Simulation summary

Q: What does PBEsol ΔSCF on r²SCAN geometries give for the complex formed by a N-on-O substitution and a Si-on-Zr substitution in baddeleyite (O2Zr) (charge -1, on the O site with 4 Zr at 2.15 to 2.27 Å, atom: Zr with 6 O at 2.09 to 2.24 Å and 1 N at 2.28 Å, 2.3 Å from the defect) (remark: such values missed their lab check, which had only other elements)?
A: The Zr 3d BE shift vs. pristine crystal is -0.40 eV.